{"compound": "Ta2W2Mo", "space_group": "C2/m", "method": "vdW-DF-C09", "atomic volume [Å³/atom]": 16.4}
{"compound": "Bi2S2Se", "space_group": "R-3m", "system": "+0.8% axial strain in the [1-100] direction", "method": "HSE06+D3(BJ)", "theoretical energy band gap [eV]": 1.19}
{"compound": "LiRhO2", "space_group": "Fd-3m", "method": "PBEsol+DMFT", "largest long-lived d-shell local moment in the paramagnetic state [Bohr magnetons]": 0.000, "max. d-shell μ_inst [Bohr magnetons]": 0.978}
{"compound": "La3MnSb", "space_group": "P4mm", "method": "HSE", "ΔEf [eV/atom]": -0.10}
{"compound": "FrInTe2", "space_group": "P6_3/mmc", "method": "GGA-PBEsol", "lowest zone-centre optic mode frequency (negative when imaginary) [cm-1]": 23.50}
{"compound": "Ru2SiP", "space_group": "P4/mmm", "method": "rev-vdW-DF2", "density of electronic states g(E) within roughly 0.2 eV on either side of the Fermi level [states/eV per atom]": 0.526}
{"compound": "CrAu3", "space_group": "Pm-3m", "system": "in the unit cell of CrIr3", "method": "SevenNet-l3i5 (machine-learned potential)", "lowest zone-centre optic mode frequency (negative when imaginary) [cm-1]": 116.1}
{"compound": "LaBrI2", "space_group": "Cmcm", "system": "-3% equibiaxial strain in (010)", "method": "B3PW91", "theoretical minimum direct band gap [eV]": 3.511}